[HSE06] diamond-cubic Ge (space group Fd-3m), C on Ge's site next to a vacancy of Ge, at the measured lattice, charge -3, C3v symmetry, local vibrational mode: the only one, 2-fold degenerate: harmonic vibrational frequency (64-site supercell, single k-point) = 638 1/cm
[PBEsol] OH-terminated amorphous InGaZnO4 (6.9 OH nm⁻²), band of the bend of OH bonded to Ga and In (the higher in wavenumber of 2 such; one mode per cell) at the reacting site after the step O-H* + O-Si(SiCl3)Cl2* → (O)2Si(SiCl3)Cl* + HCl (earlier: Si2Cl6 binds at O-H and loses Cl as HCl; SiCl3 = trichlorosilyl), cell area 1.2 nm² (remark: such values missed their lab check in r2SCAN+rVV10; one small patch, and a learned potential made the glass; another conformer than in r2SCAN+rVV10; the product may have lower forms): ν̃_harm = 942 1/cm
[r²SCAN+rVV10] alpha-cristobalite SiO2 (101) surface carrying 4.9 × 10¹⁴ single silanols/cm², gain peak (mostly the O-H stretch of OH bonded to Mg and Si) in the infrared difference spectrum (after less before, reacting groups only, field normal to the surface, 20 cm-1 line width) of the step O-SiMe3* + MgCp2 → O-Mg(C5H5)* + Si(C5H5)Me3 (earlier: SiMe3(NMe2) binds at O-H and loses NMe2 as HNMe2), cell area 1.6 nm² (remark: such values missed their lab check in r2SCAN+rVV10; the product may have lower forms): ν̃_harm = 3754 1/cm
[HSE06 at r²SCAN's lattice] 3C-carborundum, B substituting for Si neighboring B substituting for Si, 3C polytype, charge 0, Cs symmetry, local vibrational mode: the 3rd highest of 4, mostly of atoms other than the defect's B and B, in a phonon gap (remark: its lab check passed, but had no case like this): ν_harm = 690 1/cm
[r2SCAN] gallium(III) arsenide, N substituting for As neighboring Si substituting for As, charge -1, Cs symmetry, local vibrational mode: the highest of 6: ν_harm = 466 1/cm, harmonic vibrational frequency (64-site supercell, single k-point) = 471 1/cm, harmonic frequency ω with nitrogen-15 substituted for the defect's nitrogen-14 atom = 452 1/cm
[PBEsol] NH2/NH-terminated β-Si3N4(0001) (6.0 NH2 nm⁻², 6.0 NH nm⁻²), band of the antisymmetric N-C stretch of CH3 bonded to N (mixed with the rock of CH3 bonded to N; 2 modes per cell) at the reacting site after the step N-H* + HfCp(NMe2)3 → N-Hf(C5H5)(NMe2)2* + HNMe2, cell area 1.5 nm² (remark: such values missed their lab check in r2SCAN+rVV10; the product may have lower forms): ω_harm (intensity-weighted mean) = 1161 1/cm
[RPBE at r²SCAN's lattice] rhombohedral lanthanum aluminum oxide (space group R-3c), N substituting for O neighboring Si substituting for Al, charge +4, C1 symmetry, local vibrational mode: the 3rd highest of 5 found about its light atoms, shared by the defect's N and Si (remark: its lab check passed, but had no case like this): ν_harm = 982 1/cm
[rev-vdW-DF2] hydroxylated (-111)-oriented monoclinic HfO2 surface with 2.3 × 10¹⁴ terminal and 2.3 × 10¹⁴ bridging OH per cm², band of the wag of H bonded to Hf and Si (mixed with the bend of OH bonded to two Hf; the lower in wavenumber of 2 such; one mode per cell) at the reacting site after the step O-H* + SiH3(NSi2H6) → O-SiH3* + disilazane, cell area 1.3 nm² (remark: such values missed their lab check in r2SCAN+rVV10; the product may have lower forms): ν̃_harm = 815 1/cm
[RPBE at r²SCAN's lattice] cubic boron monoarsenide, C substituting for As neighboring an interstitial H atom, charge 0, C3v symmetry, local vibrational mode: the 3rd highest of 9, shared by the defect's H and C, 2-fold degenerate: harmonic vibrational frequency (64-site supercell, single k-point) = 831 1/cm
[r²SCAN+rVV10] adsorbate-free α-Al2O3(0001), gain peak (mostly the antisymmetric deformation of CH3 bonded to Si; the highest in wavenumber of 3 such) in the infrared difference spectrum (after less before, reacting groups only, field normal to the surface, 20 cm-1 line width) of the step SiMe3Cl → SiMe3* + Cl*, cell area 1.4 nm² (remark: such values missed their lab check in r2SCAN+rVV10; other bonds also changed, which the equation doesn't show; the product may have lower forms): ν̃_harm = 1501 1/cm
[PBEsol] 2H-MoS2 (space group P63/mmc), C on S's site next to C on S's site, 2H polytype, at the measured lattice, charge -2, D3h symmetry, local vibrational mode: the 2nd highest of 4, shared by the defect's C and C, 2-fold degenerate: ν_harm = 685 1/cm
[PBEsol] NH2/H-terminated Si(100)-(2×1) (one of each per dimer, all NH2 on the same side of the dimer row), band of the rock of NH2 bonded to Si (2 modes per cell) at the reacting site before the step N-H* + Hf(NEtMe)4 → N-Hf(NEtMe)3* + HNEtMe, cell area 1.2 nm²: ω_harm (intensity-weighted mean) = 835 1/cm
[rev-vdW-DF2] Ru(0001) with a (2×2) O adlayer at quarter-monolayer coverage in hcp hollows, band of the symmetric C-H stretch of CH3 bonded to Ru (one mode per cell) at the reacting site after the step Pt(MeCp)Me3 → Pt(MeCp)Me2* + Me*, cell area 1.0 nm² (remark: such values missed their lab check in r2SCAN+rVV10; the product may have lower forms): ν̃_harm = 2914 1/cm
[PBEsol at r²SCAN's lattice] indium(III) phosphide, Li substituting for In, charge -2, Td symmetry, local vibrational mode: the 2nd highest of 3, mostly of atoms other than the defect's Li, in a phonon gap (remark: its lab check passed, but had no case like this): harmonic vibrational frequency (64-site supercell, single k-point) = 257 1/cm
[RPBE at r²SCAN's lattice] zinc-blende CdTe (space group F-43m), P on Te's site next to a vacancy of Te, charge +1, Cs symmetry, local vibrational mode: the 3rd highest of 4 found about its light atoms, mainly a stretch of Cd-P: harmonic vibrational frequency (64-site supercell, single k-point) = 279 1/cm
[r2SCAN] hexagonal lanthanum(III) oxide (space group P-3m1), N substituting for O neighboring Si substituting for La, charge +3, at a 4-fold site of O, C1 symmetry, local vibrational mode: the 4th highest of 5 (remark: its lab check passed, but had no case like this): ν_harm = 837 1/cm, harmonic wavenumber for ²⁸Si → ³⁰Si isotopic substitution at the Si atom of the defect = 831 1/cm
[PBEsol at r²SCAN's lattice] bixbyite yttrium(III) oxide, Al substituting for Y neighboring Ge substituting for Y, charge -1, C1 symmetry, local vibrational mode: the highest of 3 found about its light atoms, mainly a stretch of O-Al (remark: its lab check passed, but had no case like this): ν_harm = 644 1/cm
[PBEsol] rutile-phase SnO2(110), clean, band of the symmetric Hf-O stretch of O bonded to Hf and two Sn (mixed with the skeletal bend at Sn bonded to six O; one mode per cell) at the reacting site after the step HfCl4 → HfCl3* + Cl*, cell area 1.3 nm² (remark: such values missed their lab check in r2SCAN+rVV10; the product may have lower forms): ν̃_harm = 631 1/cm
[rev-vdW-DF2] adsorbate-free Cu(111), band of the C-O stretch of CO bonded to Mo (the lower in wavenumber of 2 such; 4 modes per cell) at the reacting site after the step Mo(CO)6 → Mo(CO)5* + CO*, cell area 0.9 nm² (remark: such values missed their lab check in r2SCAN+rVV10; the product may have lower forms): ω_harm (intensity-weighted mean) = 1974 1/cm
[rev-vdW-DF2] ZB ZnS(110) at a coverage of 1 H2S per top-layer Zn (2/3 as H2S*, 1/3 as SH* + H*), band of the scissor of SH2 bonded to Zn (2 modes per cell) at the reacting site after the step S-H* + HfCl4 → S-HfCl3* + HCl, cell area 1.2 nm² (remark: the product may have lower forms): ω_harm (intensity-weighted mean) = 1120 1/cm
[rev-vdW-DF2] bare β-Ga2O3(010), band of the rock of CH3 bonded to N (the 3rd highest in wavenumber of 3 such; 2 modes per cell) at the reacting site after the step SiMe3(NMe2) → SiMe3* + NMe2*, 1.4 nm² cell (remark: such values missed their lab check in r2SCAN+rVV10; the product may have lower forms): ω_harm (intensity-weighted mean) = 1101 1/cm
[PBEsol] adsorbate-free Mo(110), band of the C-H stretch of CH bonded to two C and N (2 modes per cell) at the reacting site after the step SiH3(NiPr2) → SiH3* + NiPr2*, cell area 1.1 nm² (remark: such values missed their lab check in r2SCAN+rVV10; the product may have lower forms): ω_harm (intensity-weighted mean) = 2555 1/cm
[RPBE at r²SCAN's lattice] wurtzite ZnO (space group P63mc), Al on Zn's site next to Li on Zn's site, charge 0, Cs symmetry, local vibrational mode: the 3rd highest of 10, mainly a stretch of O-Al (remark: its lab check passed, but had no case like this): ν_harm = 667 1/cm
[RPBE at r²SCAN's lattice] zinc telluride, N substituting for Te neighboring a Te monovacancy, charge +1, Cs symmetry, local vibrational mode: the highest of 6 found about its light atoms, mainly a stretch of Zn-N (remark: the structure may be metastable in r2SCAN; further local modes may be missing): harmonic vibrational frequency (64-site supercell, single k-point) = 556 1/cm